Computed values

## unsupported 2-cation-layer ZrO<sub>2</sub> (-111) slab cleaved from the monoclinic P21/c phase, pristine surface
r²SCAN+rVV10 results
remark: not checked against measurements
E<sub>surf</sub> (mean of both faces): 1.32 J/m2
ΔE<sub>tot</sub> w.r.t. the bulk P21/c phase: 914.5 meV per cation
absolute difference in E<sub>vac</sub> between the top and bottom surfaces: 0.00 eV

## a free-standing (010) film of 6 cation layers cut from polar orthorhombic (Pca21) HfO2, polar axis c, with 3 H2O taken up on each face per 26 Å² cell
r²SCAN on r²SCAN+rVV10 geometries results
remark: the same calculation in r2SCAN+rVV10 missed its lab check
E<sub>surf</sub> (mean of both faces, relative to the crystal and free H2O at 0 K): -0.53 J/m2
integral adsorption energy per H<sub>2</sub>O, starting from the uncovered film (negative for exothermic uptake): -1.427 eV

## free-standing Hf<sub>0.5</sub>Zr<sub>0.5</sub>O<sub>2</sub> slab (parent phase: tetragonal P42/nmc, orientation: (101), cation layers: 5), indexed on a 3.6 × 3.6 × 5.2 Å cell, Hf and Zr in alternate planes, in-plane lattice relaxed, with areas as cut, bare
PBEsol on r²SCAN+rVV10 geometries results
remark: not checked against measurements
E<sub>surf</sub> (mean of both faces): 1.05 J/m2
ΔE<sub>tot</sub> w.r.t. the bulk P21/c phase: 402.3 meV per cation
energy of the uncleaved crystal above the bulk monoclinic phase (space group P21/c): 106.6 meV per cation
absolute difference in E<sub>vac</sub> between the top and bottom surfaces: 0.13 eV